## Ge3SnZr2O9 (Cmmm), at 12 GPa
optB88-vdW results
effective mass of electrons: 0.39 m0

## WCl6 (Im-3m), +0.5% biaxial strain in the (001) plane
r2SCAN+rVV10 results
strain energy Es: -0.104 meV atom⁻¹
mean in-plane normal stress in the tension-positive convention: 0.116 GPa

## ScNbO4 (P-4m2)
DFT (PBEsol) results
volume: 10 Å³ per atom

## Sr2HfTiO6 (I4/m)
DFT (PBEsol) results
remark: doubtful
reciprocal of the direction-averaged inverse hole effective mass: 1.955 m0

## orthorhombic MgSiN2 (Pna21), -0.5% biaxial strain in the (010) plane
PET-OMAD-S (machine-learned potential) results
strain energy Es: 0.436 meV atom⁻¹
mean in-plane normal stress in the tension-positive convention: -1.299 GPa

## Ti4Ni3P8 (No. 115)
DFT (PBE) results
lattice parameter a: 3.483 Å
length of lattice vector c: 16.89 Å
mass per unit volume: 4.985 g/cm^3
average nearest-neighbour interatomic distance: 2.384 Å
smallest first-neighbour distance of nickel: 2.175 Å
longest Ni–X distance (X = first-shell neighbor): 2.463 Å

## WTe2 (tungsten telluride) (No. 205)
PET-MAD-S 1.6 (machine-learned potential) results
remark: doubtful: it includes the strain energy of another functional's geometry
E − E_2H: 442.3 meV atom⁻¹

## CLYC (cesium lithium yttrium chloride), +1% uniaxial deformation along [110]
DFT (PBEsol) results
effective mass of electrons: 1.24 m0

## Ge5Si (No. 156), (11-20) plane strained biaxially by +1.5%
GFN1-xTB (tight binding) results
strain energy Es: 4.451 meV atom⁻¹
mean in-plane normal stress in the tension-positive convention: 1.906 GPa

## Y3Sc2InN6 (P3m1)
DFT (PBEsol) results
effective mass of electrons: 0.33 m0

## ZrPtS4 (No. 10), (100) plane strained biaxially by -3%
GW (G₀W₀@PBE) results
computed bandgap energy: 1.0 eV

## ZnGeAs2 (zinc germanium arsenide) (No. 160)
SevenNet-l3i5 (machine-learned potential) results
energy per atom referenced to the I-42d structure: 49.03 meV atom⁻¹